Calculations on ordered In0.5Ga0.5AlSe3 in R3 with WC yield an elastic stiffness constant C44 of 26.54 GPa, a Poisson's ratio (Voigt–Reuss–Hill average) of 0.308, an aggregate compressional wave velocity VP of 4.594 km/s, a vt (polycrystal) of 2.422 km/s and an elastic Debye temperature θD of 286.4 K. With PET-OMat-S (machine-learned potential), we obtain for PbAlAsSe in P4/mmm an elastic stiffness constant C44 of 18.91 GPa, a Poisson's ratio (Voigt–Reuss–Hill average) of 0.285, an aggregate compressional wave velocity VP of 3.771 km/s, a vt (polycrystal) of 2.069 km/s and an elastic Debye temperature θD of 236.3 K. Calculations on MnNbBi2 in P-3m1 with PET-OMat-S (machine-learned potential) yield an elastic stiffness constant C44 of 62.64 GPa, a Poisson's ratio (Voigt–Reuss–Hill average) of 0.309, an aggregate compressional wave velocity VP of 2.985 km/s, a vt (polycrystal) of 1.568 km/s and an elastic Debye temperature θD of 181.2 K. Experimentally, unstrained TiN (B1, Fm-3m) has a Debye temperature of 636 K (calorimetric, computed per mole of metal atoms, not per mole of all atoms, low-temperature specific heat). Experimentally, unstrained TiN (cubic, Fm-3m) has a Poisson's ratio of 0.19. Calculations on TiN in Fm-3m (on the lattice of ZrN) with PBEsol yield an elastic stiffness constant C44 of 125.9 GPa, a Poisson's ratio (Voigt–Reuss–Hill average) of 0.127, an aggregate compressional wave velocity VP of 6.720 km/s, a vt (polycrystal) of 4.394 km/s and an elastic Debye temperature θD of 627.2 K. Calculations on Fe6PtPd in P4/mmm with PET-OMat-S (machine-learned potential) yield an elastic stiffness constant C44 of 69.32 GPa, a Poisson's ratio (Voigt–Reuss–Hill average) of 0.370, an aggregate compressional wave velocity VP of 4.109 km/s, a vt (polycrystal) of 1.864 km/s and an elastic Debye temperature θD of 266.2 K. With CHGNet 0.3.0 (machine-learned potential), we obtain for MnNi2O3 in P-3m1 an elastic stiffness constant C44 of 51.83 GPa, a Poisson's ratio (Voigt–Reuss–Hill average) of 0.293, an aggregate compressional wave velocity VP of 5.190 km/s, a vt (polycrystal) of 2.807 km/s and an elastic Debye temperature θD of 431.9 K. With PBE, we obtain for ordered Hg0.5Mg0.5Se0.5Te0.5 in R3m (remark: doubtful) an elastic stiffness constant C44 of 10.92 GPa, a Poisson's ratio (Voigt–Reuss–Hill average) of 0.352, an aggregate compressional wave velocity VP of 3.119 km/s, a vt (polycrystal) of 1.491 km/s and an elastic Debye temperature θD of 156.6 K. Measurements on ZrN (Fm-3m) find a C44 of 138 GPa (rock salt), a Poisson's ratio of 0.25 and a Debye temperature of 515 K (calorimetric). With PBE+SOC, we obtain for rock-salt ZrN in Fm-3m an elastic stiffness constant C44 of 116.5 GPa, a Poisson's ratio (Voigt–Reuss–Hill average) of 0.248, an aggregate compressional wave velocity VP of 7.795 km/s, a vt (polycrystal) of 4.515 km/s and an elastic Debye temperature θD of 647.9 K.